1. 4H-silicon carbide, interstitial H next to a substitutional vanadium impurity at the Si site, polytype 4H, quasicubic (k) site of the Si sublattice, defect charge +1, total spin 1/2, local symmetry ≈ C1: DD-PBE0 on HSE06 geometries net spin on all the C atoms 0.03 electrons, net spin on all the H atoms 0.03 electrons, net spin on all the Si atoms 0.05 electrons, net spin on all the V atoms 0.90 electrons
2. cubic C (carbon) (Fd-3m), point defect Pt_C, net charge -2, S = 1 spin state, roughly trigonal (C_3v): DD-PBE0 on HSE06 geometries (remark: the ground state is unsure) net spin on all the C atoms 1.39 electrons, net spin on all the Pt atoms 0.61 electrons